Computed values

crystal; space group; functional; result
PSe; P21/c, No. 14; r2SCAN+rVV10; "mean Bader charge (P) 0.25 e; mean Bader charge (Se) -0.25 e"
YSc2ZrN4; R3m; r²SCAN; "unscreened plasma energy of free electrons 4.23 eV; least unscreened plasma energy over polarisations 3.05 eV; lowest plasmon 1.74 eV; interband onset 0.42 eV; width of clear window above plasmon 0.68 eV; sunlight absorbed by an opaque piece 52 %"
C14H26CoO6; P-1, No. 2; r2SCAN+rVV10; hole mass (along a) 35 m_e
Al2WO6; P42/mnm, No. 136; r²SCAN; cohesive energy with spin-orbit coupling 6.38 eV/atom